Calculated properties

compound & symmetry & case & theory & remark & result \\
\hline
NiSi (nickel monosilicide) & Pnma & MnP structure with b < a < c, sheared on the (010) plane in the [100] direction, remaining stresses relaxed to zero & r²SCAN & - & elastic strain energy per atom at a shear strain of 1.4% 1.0 meV per atom; elastic strain energy per atom at a shear strain of 3.5% 6.3 meV per atom; elastic strain energy per atom at a shear strain of 7% 24.9 meV per atom; elastic strain energy per atom at a shear strain of 10.5% 54.1 meV per atom; elastic strain energy per atom at a shear strain of 14% 91.4 meV per atom; elastic strain energy per atom at a shear strain of 15.2% 105.4 meV per atom \\
BN (boron nitride) & F-43m & fully relaxed (111)[11-2] shear deformation & r²SCAN & - & elastic strain energy per atom at a shear strain of 1.4% 1.3 meV per atom; elastic strain energy per atom at a shear strain of 3.5% 7.9 meV per atom; elastic strain energy per atom at a shear strain of 7% 30.8 meV per atom; elastic strain energy per atom at a shear strain of 10.5% 67.2 meV per atom; elastic strain energy per atom at a shear strain of 14% 115.7 meV per atom; elastic strain energy per atom at a shear strain of 17.5% 174.8 meV per atom \\
AlAs (aluminum arsenide) & F-43m & under uniaxial tension along [110], all other stress components relaxed & r²SCAN & - & strain energy at 28.1% tensile strain 382.9 meV per atom; strain energy at 28.7% tensile strain 394.5 meV per atom; strain energy at 29.4% tensile strain 405.7 meV per atom; strain energy at 30% tensile strain 417.0 meV per atom; strain energy at 31.2% tensile strain 438.7 meV per atom \\
MoSi2 (molybdenum disilicide) & I4/mmm & C11b structure, under hydrostatic tensile stress & r²SCAN & - & deformation energy at mean linear strain ε_m = 0.8% 5.0 meV per atom; deformation energy at mean linear strain ε_m = 2% 30.4 meV per atom; deformation energy at mean linear strain ε_m = 4% 113.6 meV per atom; deformation energy at mean linear strain ε_m = 6% 238.8 meV per atom; deformation energy at mean linear strain ε_m = 8% 396.6 meV per atom; deformation energy at mean linear strain ε_m = 10% 579.0 meV per atom \\
SiC & F-43m & in tension along [110], other stresses relaxed & r²SCAN & - & strain energy at 15% tensile strain 260.6 meV per atom; strain energy at 17.5% tensile strain 336.0 meV per atom; strain energy at 20% tensile strain 415.3 meV per atom; strain energy at 22.5% tensile strain 496.9 meV per atom; strain energy at 25% tensile strain 579.5 meV per atom; strain energy at 27.5% tensile strain 662.0 meV per atom \\
Al2O3 (alumina) & R-3c & corundum lattice, sheared along [1-100] on the (0001) plane, remaining stresses kept at zero & r²SCAN & - & elastic strain energy per atom at a shear strain of 19.2% 113.8 meV per atom; elastic strain energy per atom at a shear strain of 21% 128.4 meV per atom \\
WC (tungsten carbide) & P-6m2 & WC structure, sheared on the (10-10) plane in the [-12-10] direction, all other stresses zero & r²SCAN & - & elastic strain energy per atom at a shear strain of 1.4% 1.6 meV per atom; elastic strain energy per atom at a shear strain of 3.5% 9.9 meV per atom; elastic strain energy per atom at a shear strain of 7% 39.2 meV per atom; elastic strain energy per atom at a shear strain of 10.5% 87.1 meV per atom; elastic strain energy per atom at a shear strain of 14% 152.6 meV per atom; elastic strain energy per atom at a shear strain of 17.5% 231.9 meV per atom \\
Ir & Fm-3m & in uniaxial strain normal to (100), lateral lattice held & r²SCAN & past the first instability in r2SCAN & strain energy at 30% tensile strain 1227.5 meV per atom \\
Cu (copper) & Fm-3m & under uniaxial tension along [100], all other stress components relaxed & r²SCAN & past the first instability in r2SCAN & strain energy at 25% tensile strain 211.3 meV per atom; strain energy at 25.6% tensile strain 220.8 meV per atom; strain energy at 26.2% tensile strain 230.8 meV per atom; strain energy at 27.5% tensile strain 250.9 meV per atom; strain energy at 30% tensile strain 292.3 meV per atom; strain energy at 32.5% tensile strain 334.9 meV per atom \\
Nb (niobium) & Im-3m & under uniaxial tension along [100], all other stress components relaxed & r²SCAN & past the first instability in r2SCAN & strain energy at 7.5% tensile strain 45.7 meV per atom; strain energy at 10% tensile strain 78.4 meV per atom; strain energy at 12.5% tensile strain 116.9 meV per atom; strain energy at 15% tensile strain 159.2 meV per atom; strain energy at 17.5% tensile strain 204.1 meV per atom; strain energy at 18.8% tensile strain 226.4 meV per atom \\
Ta (tantalum) & Im-3m & under uniaxial strain perpendicular to (110), in-plane lattice parameters fixed & r²SCAN & - & strain energy at 1.2% tensile strain 2.3 meV per atom; strain energy at 3% tensile strain 14.3 meV per atom; strain energy at 6% tensile strain 54.1 meV per atom \\
GaN (gallium nitride) & P6_3mc & wurtzite phase, under pure shear stress on the (0001) plane in the [1-100] direction & r²SCAN & - & elastic strain energy per atom at a shear strain of 1.4% 0.7 meV per atom; elastic strain energy per atom at a shear strain of 3.5% 4.2 meV per atom; elastic strain energy per atom at a shear strain of 7% 16.7 meV per atom; elastic strain energy per atom at a shear strain of 10.5% 37.3 meV per atom; elastic strain energy per atom at a shear strain of 14% 65.5 meV per atom; elastic strain energy per atom at a shear strain of 17.5% 100.6 meV per atom \\
Si (silicon) & Fd-3m & ordered alloy with B on 1 of 16 Si sites, F-43m Si15B cell, zero net charge, (111)[11-2] shear deformation with all other strains free to relax & r²SCAN & - & elastic strain energy per atom at a shear strain of 21% 122.3 meV per atom; elastic strain energy per atom at a shear strain of 24.5% 160.4 meV per atom; elastic strain energy per atom at a shear strain of 28% 199.8 meV per atom; elastic strain energy per atom at a shear strain of 31.5% 240.3 meV per atom; elastic strain energy per atom at a shear strain of 35% 281.9 meV per atom; elastic strain energy per atom at a shear strain of 38.5% 323.7 meV per atom \\
Rh (rhodium) & Fm-3m & (111) biaxial tension, equal in-plane strains, zero out-of-plane normal stress & r²SCAN & run without spin, though a magnetic state lies lower at the highest stress & strain energy E_s at biaxial strain ε = 0.8% 3.2 meV per atom; strain energy E_s at biaxial strain ε = 2% 19.3 meV per atom; strain energy E_s at biaxial strain ε = 4% 71.8 meV per atom; strain energy E_s at biaxial strain ε = 6% 149.7 meV per atom; strain energy E_s at biaxial strain ε = 8% 246.0 meV per atom \\
Mo (molybdenum) & Im-3m & under uniaxial tension along [110], all other stress components relaxed & r²SCAN & - & strain energy at 15% tensile strain 262.9 meV per atom; strain energy at 17.5% tensile strain 341.7 meV per atom; strain energy at 20% tensile strain 427.3 meV per atom \\
Ge (germanium) & Fd-3m & under uniaxial strain perpendicular to (100), in-plane lattice parameters fixed & r²SCAN & - & strain energy at 36% tensile strain 687.7 meV per atom; strain energy at 39% tensile strain 764.5 meV per atom \\
C (carbon) & Fd-3m & under uniaxial strain perpendicular to (100), in-plane lattice parameters fixed & r²SCAN & - & strain energy at 1.2% tensile strain 2.7 meV per atom; strain energy at 3% tensile strain 17.0 meV per atom; strain energy at 6% tensile strain 66.5 meV per atom; strain energy at 9% tensile strain 145.9 meV per atom; strain energy at 12% tensile strain 252.6 meV per atom; strain energy at 15% tensile strain 384.2 meV per atom \\
CaF2 (calcium fluoride) & Fm-3m & fluorite structure, uniaxial tension along [100], all other stress components relaxed & r²SCAN & past the first instability in r2SCAN & strain energy at 27.5% tensile strain 388.8 meV per atom; strain energy at 30% tensile strain 455.1 meV per atom; strain energy at 32.5% tensile strain 525.0 meV per atom; strain energy at 35% tensile strain 598.4 meV per atom; strain energy at 37.5% tensile strain 674.8 meV per atom; strain energy at 40% tensile strain 753.8 meV per atom \\
TaN (tantalum nitride) & Fm-3m & under uniaxial tension along [111], all other stress components relaxed & r²SCAN & in r2SCAN the structure is unstable, or nearly so, even before it's strained & strain energy at 30% tensile strain 462.5 meV per atom; strain energy at 32.5% tensile strain 566.8 meV per atom; strain energy at 35% tensile strain 680.7 meV per atom; strain energy at 37.5% tensile strain 803.2 meV per atom; strain energy at 40% tensile strain 933.3 meV per atom; strain energy at 42.5% tensile strain 1069.4 meV per atom \\
AlN (aluminum nitride) & P6_3mc & ordered alloy with Ca on 1 of 8 Al sites, wurtzite structure, neutral Al7CaN8 cell of symmetry Cm, in tension along [0001], other stresses relaxed & r²SCAN & the cell distorts with no load, and only one orientation of that was followed & strain energy at 12.2% tensile strain 140.7 meV per atom; strain energy at 12.5% tensile strain 146.8 meV per atom; strain energy at 12.8% tensile strain 153.0 meV per atom \\
InP (indium phosphide) & F-43m & fully relaxed (110)[1-10] shear deformation & r²SCAN & - & elastic strain energy per atom at a shear strain of 21% 74.2 meV per atom; elastic strain energy per atom at a shear strain of 24.5% 99.1 meV per atom; elastic strain energy per atom at a shear strain of 28% 126.9 meV per atom; elastic strain energy per atom at a shear strain of 31.5% 157.4 meV per atom; elastic strain energy per atom at a shear strain of 35% 190.4 meV per atom; elastic strain energy per atom at a shear strain of 38.5% 225.8 meV per atom \\
Ni & Fm-3m & in tension along [110], other stresses relaxed & GGA-PBEsol & - & strain energy at 1% tensile strain 1.0 meV per atom; strain energy at 2.5% tensile strain 5.4 meV per atom; strain energy at 5% tensile strain 18.5 meV per atom; strain energy at 6.2% tensile strain 26.6 meV per atom; strain energy at 7.5% tensile strain 35.3 meV per atom; strain energy at 8.5% tensile strain 42.1 meV per atom \\
ZrB2 & P6/mmm & AlB2-type structure, in shear on (10-10) along [-12-10], other stresses relaxed & r²SCAN & - & elastic strain energy per atom at a shear strain of 19.2% 264.8 meV per atom; elastic strain energy per atom at a shear strain of 21% 296.9 meV per atom \\
LiNbO3 (lithium niobate) & R3c & LiNbO3-type, uniaxial compression along [2-1-10], other stress components relaxed & r²SCAN & - & E_strain at 12% compressive strain 90.0 meV per atom; E_strain at 14% compressive strain 119.8 meV per atom; E_strain at 16% compressive strain 150.6 meV per atom \\